Calculated properties

We ran PET-OMAD-S (machine-learned potential) on Mg2Ag2Sr3P4 [P-3m1] and found that its lowest optical-branch frequency at the BZ center (negative for an imaginary mode) is 56.35 cm-1.

We ran DFT-LDA on Ni4ZrMg [F-43m] and found that its volume is 12.6 Å³/atom.

We ran GAM on Ca2SrS3 [P-3m1] and found that its Debye temperature derived from elastic moduli is 396.2 K.

We ran r2SCAN meta-GGA on ZrSrN2 [P4/nmm] and found that its volume is 17.1 Å³/atom.

We ran HSE06 hybrid DFT on MoVF6 [R-3] and found that its maximum site-projected spin moment is 2.002 μB.

We ran r2SCAN meta-GGA on AuPdO2 [R-3m] and found that its density of electronic states g(E) within roughly 0.2 eV on either side of the Fermi level is 0.589 states/eV per atom, its Fermi velocity averaged over the Fermi surface is 3.843 10⁵ m/s, its ħω_p (directional average) is 4.525 eV, its intraband plasma energy for polarisation parallel to the basal plane is 5.078 eV, its intraband plasma energy for polarisation parallel to the c axis is 3.138 eV and its direction-averaged ρλ is 11.81 10⁻¹⁶ Ω m².

When ordered Na0.5Cs0.5LaTe2 [P2/m] is calculated with evGW@r2SCAN, the theoretical direct gap E_g,dir is 2.863 eV.

We ran r2SCAN meta-GGA on PtTiCaSrO6 [I-4] (remark: doubtful: two programs disagree under PBEsol) and found that its harmonic average of the effective mass of holes over crystal directions is 1.935 m₀.

We ran DFT (PBEsol) on AuPt [P-3m1] and found that its product of resistivity and electron mean free path in the ab plane is 6.220 10⁻¹⁶ Ω m² and its product of resistivity and electron mean free path along the c direction is 10.28 10⁻¹⁶ Ω m².

When WOF3 [Cmcm] (+1.6% (100) biaxial strain) is calculated with r2SCAN+rVV10, the lowest optical-branch frequency at the BZ center (negative for an imaginary mode) is 101.0 cm-1.

When Ni2MgSi2 [I4/mmm] is calculated with HSE06 hybrid DFT, the theoretical electronic band gap is 0.00 eV.

We ran HSE06 hybrid DFT on NiSb2 (nickel diantimonide) [Fm-3m] and found that its compression modulus is 95 GPa.

We ran DFT-LDA on NiRh2ZnC [P4/mmm] and found that its volume is 11.6 Å³/atom.

When In3AuAs2Te2 [P-4m2] is calculated with DFT (PBEsol), the lowest optical-branch frequency at the BZ center (negative for an imaginary mode) is 19.42 cm-1.

We ran rVV10 on ZrPt2S5Se [P3m1] and found that its compression modulus is 47 GPa.

When VYSe4 [I41/a] is calculated with SevenNet-l3i5 (machine-learned potential), the E_f is -0.94 eV per atom.

When AuV8 [I4/mmm] (+1% (001) biaxial strain) is calculated with HSE12, the theoretical electronic band gap is 0.00 eV.

When AlNi4CuP [P4/mmm] is calculated with DFT (PBEsol), the lowest optical-branch frequency at the BZ center (negative for an imaginary mode) is 150.3 cm-1, the phonon-limited basal-plane resistivity at room temperature is 11.82 micro-ohm cm, the ρ_ph(300 K) along c is 7.165 micro-ohm cm, the electron-phonon coupling constant λ is 0.196 and the average distance an electron travels between collisions at room temperature is 13.34 nm.

We ran DFT (PBEsol) on PtSrGe2Si [I4mm] and found that its C33 is 150.7 GPa, its C44 is 50.45 GPa, its ħω_p (directional average) is 4.993 eV, its intraband plasma energy for polarisation parallel to the basal plane is 5.261 eV, its intraband plasma energy for polarisation parallel to the c axis is 4.409 eV and its direction-averaged ρλ is 16.00 10⁻¹⁶ Ω m².

We ran HSE06 hybrid DFT on ReHf [Pm-3m] and found that its density of electronic states g(E) within roughly 0.2 eV on either side of the Fermi level is 0.644 states/eV per atom and its Fermi velocity averaged over the Fermi surface is 7.491 10⁵ m/s.

When ordered In0.8Al0.2Sb [Imm2] is calculated with r2SCAN meta-GGA, the E_f is -0.24 eV per atom.

We ran r2SCAN meta-GGA on GaLiSSe [I212121] (remark: without LO-TO splitting) and found that its highest-frequency Γ mode without LO–TO splitting is 361 cm-1.

When infinite-layer CuSrO2 (under uniaxial strain of +1.2% in the [110] direction) is calculated with HSE06 hybrid DFT, the density of electronic states g(E) within roughly 0.2 eV on either side of the Fermi level is 0.141 states/eV per atom.

We ran DFT-LDA on cubic zinc(II) sulfide (biaxially strained by -3% in the (111) plane, cell otherwise fixed) and found that its theoretical electronic band gap is 2.08 eV. Experimentally, unstrained ZnS (zincblende, F-43m) has a band gap of 3.54 eV (300 K, direct).